Relaxed structures from a DFT study of the etch step (*Ge)2(*GeH)Ge(SH) + HBr(g) → (*Ge)2(*GeH)GeBr + H2S(g) (HBr replacing SH) on Ge(100)-(2×1), with one SH and one H on each dimer, and every SH on the same side of the row

They can include metastable forms, forms that only their symmetry keeps from distorting, and reference structures, such as a clean host or a free molecule. Many lattices were held, and may come from another functional. Learned potentials proposed many of the starting structures, and made any amorphous part.

A slab (56 Ge, 24 H and 4 S atoms), relaxed in r2SCAN+rVV10 with the first 32 atoms held:
84
Lattice="11.3135 0 0 0 11.3135 0 0 0 27.5" pbc="T T F"
H 3.677 0.849 6.008
H 9.332 0.846 6.002
H 4.809 1.98 6.006
H 10.468 1.982 6.001
H 0.847 3.673 6.001
H 6.505 3.678 6.008
H 1.982 4.81 6.002
H 7.637 4.81 6.006
H 3.674 6.501 6
H 9.333 6.506 6.008
H 4.812 7.637 6.001
H 10.465 7.64 6.005
H 0.85 9.334 6.009
H 6.503 9.33 6.001
H 1.98 10.467 6.006
H 7.641 10.466 6
Ge 2.828 0 6.938
Ge 8.485 0 6.938
Ge 0 2.828 6.938
Ge 5.657 2.828 6.938
Ge 2.828 5.657 6.938
Ge 8.485 5.657 6.938
Ge 0 8.485 6.938
Ge 5.657 8.485 6.938
Ge 1.414 1.414 8.353
Ge 7.071 1.414 8.353
Ge 4.243 4.243 8.353
Ge 9.899 4.243 8.353
Ge 1.414 7.071 8.353
Ge 7.071 7.071 8.353
Ge 4.243 9.899 8.353
Ge 9.899 9.899 8.353
Ge 11.292 0.022 9.767
Ge 8.51 2.804 9.762
Ge 2.805 2.852 9.768
Ge 0.022 5.634 9.761
Ge 5.635 5.679 9.765
Ge 2.847 8.466 9.764
Ge 8.465 8.506 9.766
Ge 5.676 11.293 9.761
Ge 4.242 1.413 11.098
Ge 7.075 4.239 11.094
Ge 9.904 7.07 11.096
Ge 1.415 9.9 11.102
Ge 9.9 1.415 11.265
Ge 1.41 4.245 11.264
Ge 4.24 7.073 11.259
Ge 7.07 9.902 11.259
Ge 5.668 2.821 12.466
Ge 8.497 5.646 12.464
Ge 0.01 8.477 12.471
Ge 2.836 11.308 12.475
Ge 8.48 0.006 12.724
Ge 11.311 2.832 12.731
Ge 2.82 5.666 12.725
Ge 5.648 8.493 12.718
Ge 1.494 1.338 14.021
Ge 6.991 1.486 14.04
Ge 4.312 4.162 14.002
Ge 9.83 4.325 14.042
Ge 7.149 7 13.996
Ge 1.336 7.147 14.047
Ge 9.978 9.826 14.007
Ge 4.174 9.982 14.044
Ge 6.205 5.112 15.249
Ge 5.135 0.527 15.32
Ge 3.354 2.31 15.289
Ge 7.975 3.34 15.297
Ge 10.788 6.184 15.319
Ge 9.007 7.965 15.268
Ge 2.31 9.011 15.304
Ge 0.526 10.788 15.287
H 5.506 0.158 16.772
H 8.319 2.997 16.762
H 11.146 5.821 16.776
H 2.676 8.642 16.761
H 4.921 6.579 17.169
S 11.27 0.196 17.332
S 2.662 2.956 17.322
S 8.388 8.73 17.291
S 5.78 5.576 17.425
H 3.718 3.775 17.518
H 7.792 7.579 17.662
H 10.626 10.377 17.674

A slab (1 Br, 56 Ge, 25 H and 4 S atoms), relaxed in r2SCAN+rVV10 with the first 32 atoms held:
86
Lattice="11.3135 0 0 0 11.3135 0 0 0 27.5" pbc="T T F"
H 3.677 0.849 6.008
H 9.332 0.846 6.002
H 4.809 1.98 6.006
H 10.468 1.982 6.001
H 0.847 3.673 6.001
H 6.505 3.678 6.008
H 1.982 4.81 6.002
H 7.637 4.81 6.006
H 3.674 6.501 6
H 9.333 6.506 6.008
H 4.812 7.637 6.001
H 10.465 7.64 6.005
H 0.85 9.334 6.009
H 6.503 9.33 6.001
H 1.98 10.467 6.006
H 7.641 10.466 6
Ge 2.828 0 6.938
Ge 8.485 0 6.938
Ge 0 2.828 6.938
Ge 5.657 2.828 6.938
Ge 2.828 5.657 6.938
Ge 8.485 5.657 6.938
Ge 0 8.485 6.938
Ge 5.657 8.485 6.938
Ge 1.414 1.414 8.353
Ge 7.071 1.414 8.353
Ge 4.243 4.243 8.353
Ge 9.899 4.243 8.353
Ge 1.414 7.071 8.353
Ge 7.071 7.071 8.353
Ge 4.243 9.899 8.353
Ge 9.899 9.899 8.353
Ge 11.291 0.022 9.765
Ge 8.506 2.807 9.763
Ge 2.807 2.852 9.765
Ge 0.024 5.633 9.762
Ge 5.631 5.681 9.763
Ge 2.848 8.466 9.762
Ge 8.466 8.504 9.765
Ge 5.677 11.294 9.761
Ge 4.241 1.413 11.097
Ge 7.068 4.243 11.093
Ge 9.907 7.071 11.096
Ge 1.414 9.899 11.099
Ge 9.898 1.414 11.262
Ge 1.415 4.243 11.265
Ge 4.238 7.073 11.262
Ge 7.071 9.901 11.254
Ge 5.664 2.821 12.467
Ge 8.492 5.65 12.459
Ge 0.015 8.474 12.474
Ge 2.832 11.31 12.469
Ge 8.48 0 12.718
Ge 11.311 2.831 12.724
Ge 2.815 5.671 12.732
Ge 5.642 8.502 12.715
Ge 1.487 1.336 14.018
Ge 6.989 1.475 14.03
Ge 4.298 4.157 14.009
Ge 9.829 4.325 14.028
Ge 7.15 7.017 13.993
Ge 9.979 9.825 14.002
Ge 4.158 9.978 14.037
Ge 1.335 7.149 14.065
Ge 6.221 5.098 15.203
Ge 5.138 0.512 15.309
Ge 3.358 2.286 15.288
Ge 7.987 3.321 15.286
Ge 10.782 6.173 15.318
Ge 9.015 7.965 15.27
Ge 2.309 9.014 15.319
Ge 0.524 10.785 15.285
H 5.509 0.152 16.762
H 8.31 2.996 16.758
H 11.11 5.794 16.775
H 2.688 8.675 16.773
S 11.261 0.209 17.32
S 8.423 8.762 17.286
S 2.681 2.845 17.357
Br 5.689 5.688 17.441
H 3.787 3.566 17.628
H 7.858 7.616 17.707
H 10.66 10.373 17.683
H 1.803 5.228 18.386
H 3.185 6.568 18.436
S 1.94 6.453 18.925

A slab (1 Br, 56 Ge, 25 H and 4 S atoms), relaxed in r2SCAN+rVV10 with the first 32 atoms held:
86
Lattice="11.3135 0 0 0 11.3135 0 0 0 27.5" pbc="T T F"
H 3.677 0.849 6.008
H 9.332 0.846 6.002
H 4.809 1.98 6.006
H 10.468 1.982 6.001
H 0.847 3.673 6.001
H 6.505 3.678 6.008
H 1.982 4.81 6.002
H 7.637 4.81 6.006
H 3.674 6.501 6
H 9.333 6.506 6.008
H 4.812 7.637 6.001
H 10.465 7.64 6.005
H 0.85 9.334 6.009
H 6.503 9.33 6.001
H 1.98 10.467 6.006
H 7.641 10.466 6
Ge 2.828 0 6.938
Ge 8.485 0 6.938
Ge 0 2.828 6.938
Ge 5.657 2.828 6.938
Ge 2.828 5.657 6.938
Ge 8.485 5.657 6.938
Ge 0 8.485 6.938
Ge 5.657 8.485 6.938
Ge 1.414 1.414 8.353
Ge 7.071 1.414 8.353
Ge 4.243 4.243 8.353
Ge 9.899 4.243 8.353
Ge 1.414 7.071 8.353
Ge 7.071 7.071 8.353
Ge 4.243 9.899 8.353
Ge 9.899 9.899 8.353
Ge 11.292 0.023 9.765
Ge 8.507 2.807 9.763
Ge 2.803 2.853 9.767
Ge 0.021 5.633 9.76
Ge 5.638 5.679 9.766
Ge 2.853 8.462 9.76
Ge 8.467 8.502 9.767
Ge 5.678 11.29 9.76
Ge 4.244 1.413 11.09
Ge 7.081 4.246 11.099
Ge 9.901 7.063 11.096
Ge 1.418 9.896 11.087
Ge 9.897 1.417 11.263
Ge 1.408 4.244 11.264
Ge 4.247 7.074 11.261
Ge 7.065 9.892 11.258
Ge 5.664 2.824 12.456
Ge 8.507 5.642 12.483
Ge 0.016 8.474 12.452
Ge 2.842 11.301 12.458
Ge 8.474 0 12.714
Ge 11.301 2.837 12.729
Ge 2.821 5.667 12.718
Ge 5.658 8.482 12.732
Ge 1.488 1.334 13.991
Ge 6.991 1.493 14.023
Ge 4.314 4.167 13.998
Ge 7.165 6.996 14.023
Ge 1.335 7.149 14.032
Ge 9.98 9.815 13.984
Ge 4.164 9.968 14.041
Ge 9.826 4.314 14.071
Ge 5.134 0.521 15.296
Ge 3.354 2.299 15.261
Ge 7.963 3.325 15.322
Ge 6.191 5.116 15.26
Ge 10.815 6.173 15.328
Ge 9.046 7.958 15.285
Ge 2.299 9.009 15.304
Ge 0.521 10.79 15.255
H 5.496 0.172 16.759
H 8.284 2.927 16.772
H 11.23 5.835 16.772
H 2.647 8.657 16.766
H 8.088 9.841 16.939
S 11.257 0.255 17.284
S 2.795 3.07 17.299
S 5.561 5.865 17.305
S 8.519 8.643 17.373
H 5.001 4.7 17.691
H 10.661 10.422 17.673
H 2.33 1.894 17.761
H 7.45 5.515 18.212
Br 8.81 5.251 18.717

A slab (1 Br, 56 Ge, 25 H and 4 S atoms), relaxed in r2SCAN+rVV10 with the first 32 atoms held:
86
Lattice="11.3135 0 0 0 11.3135 0 0 0 27.5" pbc="T T F"
H 3.677 0.849 6.008
H 9.332 0.846 6.002
H 4.809 1.98 6.006
H 10.468 1.982 6.001
H 0.847 3.673 6.001
H 6.505 3.678 6.008
H 1.982 4.81 6.002
H 7.637 4.81 6.006
H 3.674 6.501 6
H 9.333 6.506 6.008
H 4.812 7.637 6.001
H 10.465 7.64 6.005
H 0.85 9.334 6.009
H 6.503 9.33 6.001
H 1.98 10.467 6.006
H 7.641 10.466 6
Ge 2.828 0 6.938
Ge 8.485 0 6.938
Ge 0 2.828 6.938
Ge 5.657 2.828 6.938
Ge 2.828 5.657 6.938
Ge 8.485 5.657 6.938
Ge 0 8.485 6.938
Ge 5.657 8.485 6.938
Ge 1.414 1.414 8.353
Ge 7.071 1.414 8.353
Ge 4.243 4.243 8.353
Ge 9.899 4.243 8.353
Ge 1.414 7.071 8.353
Ge 7.071 7.071 8.353
Ge 4.243 9.899 8.353
Ge 9.899 9.899 8.353
Ge 11.29 0.025 9.765
Ge 8.506 2.807 9.763
Ge 2.803 2.852 9.766
Ge 0.022 5.633 9.76
Ge 5.636 5.68 9.767
Ge 2.85 8.465 9.761
Ge 8.463 8.505 9.766
Ge 5.676 11.293 9.759
Ge 4.24 1.412 11.093
Ge 7.075 4.242 11.097
Ge 9.902 7.066 11.093
Ge 1.416 9.902 11.091
Ge 9.897 1.418 11.266
Ge 1.408 4.243 11.265
Ge 4.239 7.072 11.262
Ge 7.064 9.899 11.257
Ge 5.66 2.822 12.46
Ge 8.507 5.638 12.469
Ge 0.01 8.477 12.455
Ge 2.836 11.304 12.467
Ge 8.471 0.004 12.717
Ge 11.305 2.835 12.735
Ge 2.814 5.669 12.723
Ge 5.644 8.494 12.725
Ge 1.491 1.336 14.006
Ge 6.983 1.489 14.027
Ge 4.313 4.172 13.999
Ge 7.159 7.001 13.989
Ge 1.33 7.156 14.035
Ge 9.977 9.825 13.988
Ge 4.157 9.977 14.049
Ge 9.825 4.318 14.066
Ge 6.203 5.126 15.243
Ge 5.121 0.535 15.304
Ge 3.34 2.322 15.278
Ge 7.96 3.328 15.309
Ge 10.805 6.179 15.329
Ge 9.027 7.958 15.27
Ge 2.291 9.013 15.309
Ge 0.514 10.795 15.275
H 5.498 0.172 16.76
H 8.287 2.939 16.761
H 11.216 5.843 16.772
H 2.654 8.643 16.764
H 7.924 9.788 16.909
S 11.223 0.222 17.301
S 2.624 2.955 17.314
S 5.585 5.768 17.342
H 6.153 6.99 17.261
H 3.388 4.061 17.351
S 8.415 8.616 17.355
H 10.543 10.413 17.613
H 7.499 5.329 18.284
Br 8.872 5.207 18.782

A slab (1 Br, 56 Ge, 25 H and 4 S atoms), relaxed in r2SCAN+rVV10 with the first 32 atoms held:
86
Lattice="11.3135 0 0 0 11.3135 0 0 0 27.5" pbc="T T F"
H 3.677 0.849 6.008
H 9.332 0.846 6.002
H 4.809 1.98 6.006
H 10.468 1.982 6.001
H 0.847 3.673 6.001
H 6.505 3.678 6.008
H 1.982 4.81 6.002
H 7.637 4.81 6.006
H 3.674 6.501 6
H 9.333 6.506 6.008
H 4.812 7.637 6.001
H 10.465 7.64 6.005
H 0.85 9.334 6.009
H 6.503 9.33 6.001
H 1.98 10.467 6.006
H 7.641 10.466 6
Ge 2.828 0 6.938
Ge 8.485 0 6.938
Ge 0 2.828 6.938
Ge 5.657 2.828 6.938
Ge 2.828 5.657 6.938
Ge 8.485 5.657 6.938
Ge 0 8.485 6.938
Ge 5.657 8.485 6.938
Ge 1.414 1.414 8.353
Ge 7.071 1.414 8.353
Ge 4.243 4.243 8.353
Ge 9.899 4.243 8.353
Ge 1.414 7.071 8.353
Ge 7.071 7.071 8.353
Ge 4.243 9.899 8.353
Ge 9.899 9.899 8.353
Ge 11.29 0.025 9.764
Ge 8.506 2.81 9.763
Ge 2.803 2.853 9.766
Ge 0.019 5.636 9.761
Ge 5.635 5.681 9.766
Ge 2.85 8.465 9.761
Ge 8.465 8.503 9.768
Ge 5.679 11.29 9.759
Ge 4.243 1.412 11.087
Ge 7.078 4.249 11.099
Ge 9.901 7.067 11.101
Ge 1.415 9.9 11.092
Ge 9.895 1.418 11.261
Ge 1.407 4.248 11.262
Ge 4.243 7.076 11.262
Ge 7.066 9.896 11.261
Ge 5.665 2.82 12.451
Ge 8.498 5.649 12.485
Ge 0.009 8.48 12.463
Ge 2.84 11.304 12.459
Ge 8.475 0.003 12.717
Ge 11.301 2.839 12.726
Ge 2.816 5.673 12.718
Ge 5.651 8.489 12.734
Ge 1.486 1.337 13.987
Ge 6.987 1.49 14.022
Ge 4.309 4.163 13.984
Ge 7.159 7.006 14.027
Ge 1.335 7.156 14.04
Ge 9.969 9.821 13.997
Ge 4.16 9.977 14.043
Ge 9.826 4.319 14.063
Ge 6.193 5.107 15.237
Ge 5.135 0.525 15.3
Ge 3.354 2.299 15.253
Ge 7.968 3.321 15.31
Ge 10.814 6.173 15.33
Ge 9.043 7.959 15.297
Ge 2.295 9.018 15.309
Ge 0.518 10.801 15.262
H 5.493 0.182 16.762
H 8.298 2.918 16.757
H 11.209 5.828 16.777
H 2.653 8.661 16.768
S 11.283 0.308 17.277
S 2.797 3.088 17.288
S 5.535 5.845 17.289
S 8.537 8.789 17.322
H 4.957 4.682 17.659
H 10.622 10.512 17.669
H 2.386 1.905 17.781
H 8.624 7.605 17.968
H 7.297 5.442 18.226
Br 8.646 5.204 18.827

A slab (1 Br, 56 Ge, 23 H and 3 S atoms), relaxed in r2SCAN+rVV10 with the first 32 atoms held:
83
Lattice="11.3135 0 0 0 11.3135 0 0 0 27.5" pbc="T T F"
H 3.677 0.849 6.008
H 9.332 0.846 6.002
H 4.809 1.98 6.006
H 10.468 1.982 6.001
H 0.847 3.673 6.001
H 6.505 3.678 6.008
H 1.982 4.81 6.002
H 7.637 4.81 6.006
H 3.674 6.501 6
H 9.333 6.506 6.008
H 4.812 7.637 6.001
H 10.465 7.64 6.005
H 0.85 9.334 6.009
H 6.503 9.33 6.001
H 1.98 10.467 6.006
H 7.641 10.466 6
Ge 2.828 0 6.938
Ge 8.485 0 6.938
Ge 0 2.828 6.938
Ge 5.657 2.828 6.938
Ge 2.828 5.657 6.938
Ge 8.485 5.657 6.938
Ge 0 8.485 6.938
Ge 5.657 8.485 6.938
Ge 1.414 1.414 8.353
Ge 7.071 1.414 8.353
Ge 4.243 4.243 8.353
Ge 9.899 4.243 8.353
Ge 1.414 7.071 8.353
Ge 7.071 7.071 8.353
Ge 4.243 9.899 8.353
Ge 9.899 9.899 8.353
Ge 11.291 0.022 9.765
Ge 8.508 2.805 9.762
Ge 2.806 2.851 9.767
Ge 0.021 5.634 9.761
Ge 5.634 5.679 9.765
Ge 2.849 8.465 9.761
Ge 8.464 8.506 9.767
Ge 5.677 11.293 9.76
Ge 4.243 1.411 11.098
Ge 7.072 4.24 11.094
Ge 9.903 7.069 11.096
Ge 1.416 9.899 11.096
Ge 9.898 1.416 11.264
Ge 1.41 4.243 11.264
Ge 4.237 7.072 11.26
Ge 7.067 9.902 11.259
Ge 5.668 2.818 12.467
Ge 8.495 5.646 12.465
Ge 0.012 8.475 12.465
Ge 2.835 11.305 12.47
Ge 8.476 0.005 12.723
Ge 11.309 2.831 12.729
Ge 2.814 5.67 12.722
Ge 5.64 8.499 12.72
Ge 1.491 1.334 14.011
Ge 6.987 1.48 14.045
Ge 4.299 4.161 13.996
Ge 9.828 4.321 14.043
Ge 7.148 7.012 13.993
Ge 1.334 7.152 14.047
Ge 9.979 9.825 13.996
Ge 4.161 9.981 14.049
Ge 6.207 5.106 15.21
Ge 5.125 0.527 15.322
Ge 3.343 2.309 15.284
Ge 7.977 3.332 15.301
Ge 10.789 6.181 15.314
Ge 9.014 7.966 15.265
Ge 2.302 9.009 15.312
Ge 0.521 10.788 15.281
H 5.499 0.159 16.772
H 8.302 3.008 16.773
H 11.149 5.821 16.77
H 2.669 8.637 16.764
S 11.256 0.219 17.315
S 2.586 2.944 17.296
S 8.416 8.769 17.278
Br 5.629 5.712 17.424
H 3.608 3.792 17.521
H 7.831 7.631 17.695
H 10.624 10.397 17.668
